First-principles data

With DFT-HSE06, we obtain for Hf substituting for Ti (site 2 of 2) in Th2S3-type Ti2O3 [Pnma] (12.5% Hf) (remark: doubtful) a theoretical energy gap between occupied and unoccupied states of 0.801 eV.
With DFT-PBEsol, we obtain for the neutral point defect Y_{Sc} (site 1 of 4) in monoclinic AlN6Sc4Y [No. 6] (24 atoms/cell) a theoretical energy gap between occupied and unoccupied states of 0.087 eV.
With DFT-PBEsol, we obtain for a neutral In vacancy (site 1 of 5) in In7GaSb8 [Pmm2] (32-atom cell) a theoretical energy gap between occupied and unoccupied states of 0.000 eV.
With MGGAC, we obtain for the point defect In_{Sn} in hexagonal SSeSn [No. 186] (1-in-8 replacement) a theoretical energy gap between occupied and unoccupied states of 0.000 eV.
Calculations on a neutral Ga vacancy (site 2 of 2) in InGa4N5 [Imm2] (30-atom cell) with DFT-HSE06 yield a theoretical energy gap between occupied and unoccupied states of 0.884 eV, a net μ_spin per cell of 3 μB and a maximum spin magnetic moment on a single atom of 0.689 μB.
Calculations on the neutral point defect S_{Sn} (site 1 of 2) in monoclinic PbSSeSn [No. 8] (36 atoms/cell) with SOGGA11 yield a theoretical energy gap between occupied and unoccupied states of 0.000 eV.
Calculations on the neutral point defect V_{S} (next to 3 Mn) in monoclinic Mn2S6Sn [No. 12] (27 atoms/cell) with rVV10 yield a theoretical energy gap between occupied and unoccupied states of 0.000 eV.
With WC, we obtain for the point defect Sb_{Si} in tetragonal zirconium silicon sulfide (ZrSiS) [No. 129] (1-in-8 replacement) a theoretical energy gap between occupied and unoccupied states of 0.000 eV.
Calculations on Ga substituting for Sn in Pb2Sn2Se3Te [Pmmm] (1 in 8) with DFT-HSE06 yield a theoretical energy gap between occupied and unoccupied states of 0.000 eV.
Calculations on the point defect Cd_{Ag} in tetragonal AgBaFTe [No. 129] (Cd doping level: 12.5%) with DFT-HSE06 yield a theoretical energy gap between occupied and unoccupied states of 0.000 eV.
Calculations on the neutral point defect Vac_{O} (site 5 of 6) in triclinic O6Sc2VZn [No. 1] (30 atoms/cell) with HISS yield a theoretical energy gap between occupied and unoccupied states of 2.833 eV, a net μ_spin per cell of 5 μB and a maximum spin magnetic moment on a single atom of 1.610 μB.
Calculations on a neutral As vacancy in RuAsP [P2/m] (24-atom cell) with DFT-r2SCAN yield a theoretical energy gap between occupied and unoccupied states of 0.000 eV.
Calculations on Pb substituting for Ga (site 2 of 3) in In2Ga3AlP6 [Pm] (1 in 6) with DD-r2SCANH yield a theoretical energy gap between occupied and unoccupied states of 0.000 eV.
With DFT-PBEsol, we obtain for the neutral point defect H_{i} in orthorhombic AgCl3Cs2 [No. 62] (48 atoms/cell) a theoretical energy gap between occupied and unoccupied states of 0.373 eV.
With DFT-PBEsol, we obtain for the point defect Sb_{S} in orthorhombic BrCo2Na5S4 [No. 44] (1-in-12 replacement) a theoretical energy gap between occupied and unoccupied states of 0.059 eV.
Calculations on the neutral point defect V_{Cl} in cubic ClCuH3N [No. 199] (48 atoms/cell) with DFT-HSE06 yield a theoretical energy gap between occupied and unoccupied states of 1.119 eV, a net μ_spin per cell of 1 μB and a maximum spin magnetic moment on a single atom of 0.208 μB.
Calculations on the point defect P_{S} (site 1 of 3) in monoclinic Ba2S4Te [No. 11] (1-in-16 replacement) with DFT-HSE06 yield a theoretical energy gap between occupied and unoccupied states of 0.852 eV, a net μ_spin per cell of 1 μB and a maximum spin magnetic moment on a single atom of 0.352 μB.
With DFT-HSE06, we obtain for a neutral N interstitial in ScInN2 [C2/c] (32-atom cell) a theoretical energy gap between occupied and unoccupied states of 1.035 eV, a net μ_spin per cell of 1 μB and a maximum spin magnetic moment on a single atom of 0.204 μB.
With BEEF-vdW, we obtain for the point defect As_{Te} (site 2 of 5) in monoclinic Cd3Hg2Te5 [No. 8] (1-in-15 replacement) a theoretical energy gap between occupied and unoccupied states of 0.000 eV.
With DFT-HSE06, we obtain for Sb substituting for Se (site 2 of 2) in Cd2Hg3S3Se2 [Imm2] (1 in 6) a theoretical energy gap between occupied and unoccupied states of 0.000 eV, a net μ_spin per cell of 1 μB and a maximum spin magnetic moment on a single atom of 0.264 μB.
With DFT-HSE06, we obtain for the point defect As_{S} (site 5 of 8) in trigonal Pt2S8SnTi [No. 156] (1-in-32 replacement) a theoretical energy gap between occupied and unoccupied states of 0.000 eV.
With rev-vdW-DF2, we obtain for the point defect Pt_{W} in 2H-tungsten(IV) selenide (1-in-8 replacement) a theoretical energy gap between occupied and unoccupied states of 0.155 eV.
Calculations on Ge substituting for P (next to 4 Al) in GaAl5N3P3 [P3m1] (1 in 12) with DFT-r2SCAN yield a theoretical energy gap between occupied and unoccupied states of 0.000 eV.
Calculations on the point defect Sn_{Ge} in triclinic Ge2La6Se3Si [No. 2] (1-in-6 replacement) with r2SCANh yield a theoretical energy gap between occupied and unoccupied states of 0.000 eV.